{"compound": "o-HfO2", "space_group": "Pca21, no. 29", "system": "Si_Hf–Vac_O, charge -3, spin 1/2, on the O site with 3 Hf at a mean 2.10 Å, about C1 symmetry, nucleus: Hf with 7 O at 2.06 to 2.26 Å, 5.48 Å from the atom with the most spin", "method": "DD-PBE0 on HSE06 geometries", "remark": "hardly checked against measurements for such a metal; the electron may be partly the host's own; the orbital term is left out, and may be large; the isotropic part lacks core polarization", "isotropic hyperfine coupling constant of ¹⁷⁷Hf [MHz]": 20.6, "axial part (A∥ − A_iso)/2 of the ¹⁷⁷Hf hyperfine tensor [MHz]": 0.69}